| Formula | Symmetry | Case | Functional | Remark | Result |
|---|---|---|---|---|---|
| alpha-Al2O3 | R-3c | interstitial C, charge +3, spin 1/2, about C1 symmetry, nucleus: O with 1 C at 1.36 Å and 3 Al at 1.91 to 2.17 Å, 1.36 Å from the atom with the most spin | hybrid DFT (HSE06) | a lower, rearranged state exists | spin-up minus spin-down p occupation in the atom's PAW sphere 0.054 electrons |
| N_O in a-InGaZnO4 | - | average of 4 substituted O sites with 2 Ga and 1 Zn neighbors | hybrid DFT (HSE06) | a learned potential made the glass; not checked against measurements, and a related check on crystals missed; a single hole may be bound too weakly | Ec − ε(-/0) 0.66 eV; ε(-/0) − Ev 1.88 eV |
| bare monoclinic WO3(001) | - | ordered monolayer of the thiol C8H18S (R-SH → RS* + H*, R = octyl, H* on a surface anion), 1.84 molecules per nm², 1 per cell | rev-vdW-DF2 | protons moved, so the layer isn't quite the equation's product | number of gauche defects in the tails 0 per cell; average number of bonds between adsorbate and surface, Nb 1 per molecule; S(molecule)–W(surface) bond length 2.79 Å |
| non-crystalline In-Zn oxide of metal composition In:Zn = 5:1 | - | O atom (bonded to 3 In and 1 Zn; 3.53 Å from the defect) at an O vacancy holding two H (charge 0; as two H on metals; the missing O was bonded to 4 In and 1 Zn; nearest metals Zn at 1.7 Å, In at 2.4 Å, In at 2.6 Å, In at 2.7 Å and In at 2.7 Å) | LAK on r2SCAN geometries | such values missed their lab check; a learned potential made the glass | C_Q (e²qQ/h) of ¹⁷O -1.59 MHz |
| low-cristobalite SiO2(101) (single-silanol coverage: 4.9 nm⁻²) | - | band of the antisymmetric Si-O stretch of O bonded to two Si (one mode per cell) at the reacting site before the step O-SiH2I* + H2O → O-SiH2(OH)* + HI (earlier: SiH2I2 binds at O-H and loses I as HI), cell area 1.6 nm² | DFT (PBEsol) | - | average length of the bonds undergoing the stretching vibration 1.621 Å |
| interstitial O at the (101)[010] symmetric tilt grain boundary in θ-CuAl2 | - | one solute atom per 0.92 nm² | DFT (PBEsol) | not checked against measurements; a lower structure of the clean boundary exists | solute-induced change in the work of separation per solute atom in the Rice-Wang model, solute staying where cleavage leaves it (negative = embrittling) 0.35 eV |
| substrate-free ZrO2 film with a thickness of 2 cation layers, cut parallel to the (010) plane of the polar Pca21 crystal | - | polar axis along c, 2 O per surface replaced by 2 F each, per 27 Å² cell | r2SCAN+rVV10 | not checked against measurements | energy of the parent bulk crystal relative to the bulk monoclinic (P21/c) phase 34.8 meV per cation |
| β-Si3N4(0001) terminated with 6.0 NH2 and 6.0 NH groups per nm² | - | reaction N-SiH2Cl* + NH2 → N-SiHCl* + NH3 (hydrogen abstraction by a radical; following N-H* + SiH2Cl2 → N-SiH2Cl* + HCl; the grafted Si is bonded to one NH of the surface), 1.50 nm² supercell | transition-state theory on r2SCAN+rVV10 | not checked against measurements | log10 of the number of barrier crossings per second per free site from the gas at 1 Torr and 100 °C 4.7; log10 of the number of barrier crossings per second per free site from the gas at 1 Torr and 200 °C 4.4; log10 of the number of barrier crossings per second per free site from the gas at 1 Torr and 300 °C 4.2; log10 of the number of barrier crossings per second per free site from the gas at 1 Torr and 400 °C 4.2; log10 of the rate constant (s⁻¹) for reaction from the adsorbed state at 100 °C 11.1; log10 of the rate constant (s⁻¹) for reaction from the adsorbed state at 200 °C 11.3 |
| In-Ga-Zn oxide (amorphous, 1:3:2 metal atomic ratio) | - | Zn atom (neighbours O at 1.84, 1.86 and 2.16 Å; nearest metal Ga at 2.82 Å; 2.75 Å from the defect) at an O vacancy (charge +2; the missing O was bonded to 2 In and 2 Zn; nearest metals In at 2.0 Å, In at 2.2 Å, Zn at 2.7 Å, Zn at 3.2 Å and Zn at 3.7 Å) | HSE06 on r2SCAN geometries | such values missed their lab check; a learned potential made the glass | electric quadrupole interaction constant C_Q(⁶⁷Zn) -52.8 MHz; quadrupolar asymmetry 0.55 |
| amorphous Ta2O5 film surface with an areal OH density of 4.7/nm² | - | reaction O-H* + MoO2Br2 → O-MoO2Br* + HBr, 1.27 nm² supercell | r2SCAN+rVV10 | this method missed its lab check on barriers; a lower path may exist; includes a surface proton's move; one patch of a glass that a learned potential made; the slab has a lower form | ETS − EIS, with the adsorbed state as initial state (IS) 0.58 eV |
| [CoCl(H2O)5]²⁺ dissolved in water | - | octahedral coordination, spin singlet | ωB97M-V/SMD//B3LYP-D4 with no outer waters | - | partial charge on Co from IAO population analysis 1.43 e; IAO-derived charge of ligand Cl -0.53 e; mean net charge per inner-sphere water molecule in the intrinsic atomic orbital basis 0.22 e; IAO partial charge of the most positively charged hydrogen atom 0.458 e |
| In-Ga-Zn oxide (amorphous, 1:1:2 metal atomic ratio) | - | O atom (bonded to 2 In and 1 Ga at 1.84 to 2.22 Å), pristine, quenched model 4 | HSE06 on r2SCAN geometries | such values missed their lab check; a learned potential made the glass | C_Q (e²qQ/h) of ¹⁷O 4.36 MHz |